* SrCa2WO6 (space group R3): DFT (r2SCAN) 11 component of the elastic stiffness tensor in Voigt notation 203 GPa, 12 component of the elastic stiffness tensor in Voigt notation 99.7 GPa, 13 component of the elastic stiffness tensor in Voigt notation 70.3 GPa, 33 component of the elastic stiffness tensor in Voigt notation 141 GPa, 44 component of the elastic stiffness tensor in Voigt notation 47.3 GPa, 14 component of the elastic stiffness tensor in Voigt notation 3.0 GPa
* AlSiP (space group P3m1): DFT (r2SCAN) 11 component of the elastic stiffness tensor in Voigt notation 175 GPa, 12 component of the elastic stiffness tensor in Voigt notation 53.4 GPa, 13 component of the elastic stiffness tensor in Voigt notation 43.3 GPa, 33 component of the elastic stiffness tensor in Voigt notation 189 GPa, 44 component of the elastic stiffness tensor in Voigt notation 48.7 GPa, 14 component of the elastic stiffness tensor in Voigt notation -13.7 GPa
* SrV4O10 (space group Cm): r²SCAN+U and HSE06 44 component of the elastic stiffness tensor in Voigt notation 52.0 GPa, 55 component of the elastic stiffness tensor in Voigt notation 35.6 GPa, 66 component of the elastic stiffness tensor in Voigt notation 56.6 GPa, 15 component of the elastic stiffness tensor in Voigt notation 0.5 GPa, 25 component of the elastic stiffness tensor in Voigt notation -3.4 GPa, 35 component of the elastic stiffness tensor in Voigt notation 6.8 GPa
* Ba2NdAlO5 (space group P2_1): DFT (r2SCAN) 44 component of the elastic stiffness tensor in Voigt notation 25.5 GPa, 55 component of the elastic stiffness tensor in Voigt notation 47.5 GPa, 66 component of the elastic stiffness tensor in Voigt notation 51.4 GPa, 15 component of the elastic stiffness tensor in Voigt notation -11.4 GPa, 25 component of the elastic stiffness tensor in Voigt notation -14.4 GPa, 35 component of the elastic stiffness tensor in Voigt notation -3.2 GPa
* SrCa(O2)2 (space group C2): DFT (r2SCAN) 11 component of the elastic stiffness tensor in Voigt notation 151 GPa, 12 component of the elastic stiffness tensor in Voigt notation 68.2 GPa, 13 component of the elastic stiffness tensor in Voigt notation 74.4 GPa, 22 component of the elastic stiffness tensor in Voigt notation 121 GPa, 23 component of the elastic stiffness tensor in Voigt notation 48.2 GPa, 33 component of the elastic stiffness tensor in Voigt notation 136 GPa
* LaBiAl2O6 (space group Imm2): DFT (r2SCAN) 44 component of the elastic stiffness tensor in Voigt notation 150 GPa, 55 component of the elastic stiffness tensor in Voigt notation 62.6 GPa, 66 component of the elastic stiffness tensor in Voigt notation 146 GPa
* Zn3MnO4 (space group Pmn2_1): r²SCAN+U and HSE06 11 component of the elastic stiffness tensor in Voigt notation 193 GPa, 12 component of the elastic stiffness tensor in Voigt notation 123 GPa, 13 component of the elastic stiffness tensor in Voigt notation 112 GPa, 22 component of the elastic stiffness tensor in Voigt notation 193 GPa, 23 component of the elastic stiffness tensor in Voigt notation 112 GPa, 33 component of the elastic stiffness tensor in Voigt notation 201 GPa
* Ca2GeSiN4 (space group I-4): DFT (r2SCAN) 16 component of the elastic stiffness tensor in Voigt notation -0.1 GPa
* Y6NiSi2S14 (space group P3): r²SCAN and PBEsol+U 15 component of the elastic stiffness tensor in Voigt notation -0.8 GPa
* GeSiO4 (space group I-4): DFT (r2SCAN) 16 component of the elastic stiffness tensor in Voigt notation -1.0 GPa
* Cd4TeSeS2 (space group I-42m): r²SCAN+rVV10 and r²SCAN 11 component of the elastic stiffness tensor in Voigt notation 66.6 GPa, 12 component of the elastic stiffness tensor in Voigt notation 49.7 GPa, 13 component of the elastic stiffness tensor in Voigt notation 49.3 GPa, 33 component of the elastic stiffness tensor in Voigt notation 64.5 GPa, 44 component of the elastic stiffness tensor in Voigt notation 20.8 GPa, 66 component of the elastic stiffness tensor in Voigt notation 22.6 GPa
* Nb2Co2GaSb (space group I-42d): DFT (r2SCAN) 11 component of the elastic stiffness tensor in Voigt notation 323 GPa, 12 component of the elastic stiffness tensor in Voigt notation 106 GPa, 13 component of the elastic stiffness tensor in Voigt notation 105 GPa, 33 component of the elastic stiffness tensor in Voigt notation 319 GPa, 44 component of the elastic stiffness tensor in Voigt notation 86.1 GPa, 66 component of the elastic stiffness tensor in Voigt notation 87.7 GPa
* EuIr2P2 (space group P3_221): r²SCAN and PBEsol+U 11 component of the elastic stiffness tensor in Voigt notation 204 GPa, 12 component of the elastic stiffness tensor in Voigt notation 126 GPa, 13 component of the elastic stiffness tensor in Voigt notation 107 GPa, 33 component of the elastic stiffness tensor in Voigt notation 265 GPa, 44 component of the elastic stiffness tensor in Voigt notation 69.3 GPa, 14 component of the elastic stiffness tensor in Voigt notation 10.0 GPa
* ZrGeTeSe3 (space group Cmc21): r²SCAN+rVV10 and r²SCAN 11 component of the elastic stiffness tensor in Voigt notation 108 GPa, 12 component of the elastic stiffness tensor in Voigt notation 14.2 GPa, 13 component of the elastic stiffness tensor in Voigt notation 14.6 GPa, 22 component of the elastic stiffness tensor in Voigt notation 28.0 GPa, 23 component of the elastic stiffness tensor in Voigt notation 17.0 GPa, 33 component of the elastic stiffness tensor in Voigt notation 75.4 GPa
* InVSbF6 (space group P3): r²SCAN+U+rVV10 and HSE06 15 component of the elastic stiffness tensor in Voigt notation -5.8 GPa
* Ba5Mo2O10 (space group Cc): r²SCAN+U and PBEsol+U 44 component of the elastic stiffness tensor in Voigt notation 29.3 GPa, 55 component of the elastic stiffness tensor in Voigt notation 28.7 GPa, 66 component of the elastic stiffness tensor in Voigt notation 27.9 GPa, 15 component of the elastic stiffness tensor in Voigt notation 9.2 GPa, 25 component of the elastic stiffness tensor in Voigt notation -0.1 GPa, 35 component of the elastic stiffness tensor in Voigt notation 7.5 GPa